Simulation summary

YSc2GaN4 (R3m) by r2SCAN meta-GGA -> volume per atom 11.7 A^3/atom